At the HSE06 hybrid DFT level, Zn4SeS3 (space group P-43m) (remark: doubtful: it includes the strain energy of another functional's geometry) shows a formation energy referenced to the F4̄3m phases of ZnS and ZnSe of 7.156 meV/atom.